According to optB88-vdW//rev-vdW-DF2, the reaction cyclo[CCH2CHCHCHCHCHCH]* → CH2CCHCHCHCHCHCH* on Al-terminated θ-CuAl2(001) (remark: the same calculation in rev-vdW-DF2 missed its lab check) has an E_a from the adsorbed reactant of 1.24 eV.

At the RPBE//rev-vdW-DF2 level, the reaction W(CH3C(CH2)(CH3)N)* → W* + CH3C(CH2)(CH3)N* on Si-terminated tetragonal WSi2(112) (remark: the saddle has no imaginary mode on a rigid slab; the barrier may be too low, as DFT didn't follow the whole path; a much lower path may exist; an earlier saddle may be higher) shows an E_a from the adsorbed reactant of 2.07 eV.

According to optB88-vdW//rev-vdW-DF2, the loss of one H atom from adsorbed CCHO to the Mo(111) surface, leaving CCO* and H* (remark: the same calculation in rev-vdW-DF2 missed its lab check) has an E_a from the adsorbed reactant of 0.71 eV.

According to r²SCAN+rVV10//rev-vdW-DF2, N(CH3)2_ads → CH3NCH2_ads + H_ads on aluminum-terminated Al3Ta(110) (remark: the same calculation in rev-vdW-DF2 missed its lab check) has an E_a from the adsorbed reactant of 1.51 eV.

According to r²SCAN+rVV10//rev-vdW-DF2, BN* → B* + N* on Rh(111) (remark: the same calculation in rev-vdW-DF2 missed its lab check; the slab's lower magnetic state isn't used) has an E_a from the adsorbed reactant of 1.18 eV.

According to r²SCAN+rVV10//rev-vdW-DF2, the reaction CH3CH2CH2CH* → CH3CH2CH2C* + H* on Sc/Si-terminated ScSi(010) (axes c < a < b) (remark: the same calculation in rev-vdW-DF2 missed its lab check; the program warned about an electronic state) has an E_a from the adsorbed reactant of 0.93 eV.

According to RPBE//rev-vdW-DF2, the reaction SiFI* → SiI* + F* on Si-terminated ZrSi2(021) (axes c < a < b) has an E_a from the adsorbed reactant of 0.60 eV.

According to rev-vdW-DF2, the reaction Al(CH3)3* → Al(CH3)2* + CH3* on Al/Ni-terminated NiAl(110) precovered with 1.8 (Cp) per nm² (1.64 nm² cell) (remark: this method missed its lab check on clean surfaces' barriers) has an E_a from the adsorbed reactant of 0.23 eV and a TS energy vs. gas-phase reactant of -0.66 eV.

At the r²SCAN+rVV10//rev-vdW-DF2 level, the surface step CH2C(CH2)CCH(ads) → CH2C(CH)CCH(ads) + H(ads) on CsCl-structured RuSi(110) with mixed Ru/Si termination (remark: the same calculation in rev-vdW-DF2 missed its lab check) shows an E_a from the adsorbed reactant of 0.79 eV.

At the RPBE//rev-vdW-DF2 level, the fragmentation Ta(NH)Cl4(a) → TaCl4(a) + NH(a) on (10-11)-oriented ε-TaN with nitrogen termination (remark: a bond is so stretched that an adsorbate may be little more than its pieces; the barrier may be far too high, as the path may not begin at the reactant's lowest pose) shows an E_a from the adsorbed reactant of 1.18 eV.

At the rev-vdW-DF2 level, the reaction PH3* → PH2* + H* on Mo/N-terminated β-Mo2N(001) (remark: this method missed its lab check; the saddle is mainly another motion than the bond's breaking) shows an E_a from the adsorbed reactant of 0.11 eV and a TS energy vs. gas-phase reactant of -1.16 eV.

According to rev-vdW-DF2, the reaction C2H5* → CH3CH* + H* on Ru(10-11) (remark: this method missed its lab check) has an E_a from the adsorbed reactant of 0.26 eV.

According to optB88-vdW//rev-vdW-DF2, the reaction Ta(N(CH3)2)* → Ta(CH3NCH2)* + H* on Si-terminated TaSi2(10-12) (remark: the same calculation in rev-vdW-DF2 missed its lab check; the barrier may be too low, as DFT didn't follow the whole path) has an E_a from the adsorbed reactant of 1.10 eV.

At the optB88-vdW//rev-vdW-DF2 level, the reaction Al(CH3CH(CH2)CH3)2(Cp)* → Al(CH3CH(CH2)CH3)(Cp)* + CH3CH(CH2)CH3* on Al-terminated γ-TiAl(110) (remark: the same calculation in rev-vdW-DF2 missed its lab check; the saddle has no imaginary mode on a rigid slab) shows an E_a from the adsorbed reactant of 0.04 eV and a TS energy vs. gas-phase reactant of -0.92 eV.

At the optB88-vdW//rev-vdW-DF2 level, the reaction CH2CHCH* → CH2CHC* + H* on Co/Si-terminated CoSi(100) (remark: the same calculation in rev-vdW-DF2 missed its lab check) shows an E_a from the adsorbed reactant of 0.96 eV.

At the optB88-vdW//rev-vdW-DF2 level, the reaction C2H2* → 2 CH* on Ni/Si-terminated NiSi(010) (axes b < a < c) (remark: the same calculation in rev-vdW-DF2 missed its lab check; the barrier may be too low, as DFT didn't follow the whole path) shows an E_a from the adsorbed reactant of 1.16 eV and a TS energy vs. gas-phase reactant of -1.53 eV.

At the optB88-vdW//rev-vdW-DF2 level, cyclo[CH(SiH)CHCHCHCH](ads) → Cp(ads) + SiH(ads) on the Si-terminated (111) surface of C54-TiSi2 (remark: the same calculation in rev-vdW-DF2 missed its lab check) shows an E_a from the adsorbed reactant of 0.62 eV.

At the rev-vdW-DF2 level, ring cleavage of surface-bound cyclo[CCCCHCHCH] to give the open-chain species CCHCHCHCC* on Ir(211) (remark: this method missed its lab check) shows an E_a from the adsorbed reactant of 0.94 eV.

According to optB88-vdW//rev-vdW-DF2, the loss of one Si atom from adsorbed SiCH3 to the Ni(111) surface, leaving CH3* and Si* (remark: the same calculation in rev-vdW-DF2 missed its lab check) has an E_a from the adsorbed reactant of 1.39 eV.

At the optB88-vdW//rev-vdW-DF2 level, SiH2N(CH3)2_ads → SiHN(CH3)2_ads + H_ads on silicon-terminated Mo3Si(110) (remark: the same calculation in rev-vdW-DF2 missed its lab check; the top lies below the separated reactants or products) shows an E_a from the adsorbed reactant of 0.32 eV.

At the rev-vdW-DF2 level, the reaction AlBrI3* → AlBrI2* + I* on Al-terminated Al3Ti(110) (remark: this method missed its lab check) shows an E_a from the adsorbed reactant of 0.79 eV.

At the rev-vdW-DF2 level, the reaction Ti(N(CH3)2)2Cp(NH)* → Ti(HN(CH3)2)(N(CH3)2)CpN* on N/Ti-terminated TiN(100) (remark: this method missed its lab check; a much lower path may exist) shows an E_a from the adsorbed reactant of 2.03 eV.

At the rev-vdW-DF2 level, CH3NH* → CH3N* + H* on Al/Sc-terminated Al3Sc(111) (remark: this method missed its lab check) shows an E_a from the adsorbed reactant of 0.79 eV.

At the r²SCAN+rVV10//rev-vdW-DF2 level, the reaction CHCCHC* → CCHCC* + H* on Al/Ir-terminated IrAl(110) (remark: the same calculation in rev-vdW-DF2 missed its lab check; a much lower path may exist) shows an E_a from the adsorbed reactant of 1.35 eV.